| compound | theory | remark | result |
|---|---|---|---|
| Al(CH3)Cl2/Rh(211) | rev-vdW-DF2 | some starts fell apart, so it may be short-lived | shortest Al–Rh bond length between adsorbate and surface 2.49 Å; shortest C–Rh bond length between adsorbate and surface 2.18 Å; shortest Cl–Rh bond length between adsorbate and surface 2.42 Å; r(Al–C) within the adsorbate 2.28 Å; length of the longest C-H bond within the adsorbed species 1.12 Å; length of the longest Al-Cl bond within the adsorbed species 2.33 Å |
| AlCl2 adsorbed on the Al/Rh termination of RhAl(110) | rev-vdW-DF2 | - | shortest Al–Rh bond length between adsorbate and surface 2.53 Å; nearest-neighbor distance from adsorbate Al to surface Al 2.82 Å; shortest Cl–Al bond length between adsorbate and surface 2.60 Å; length of the longest Al-Cl bond within the adsorbed species 2.24 Å |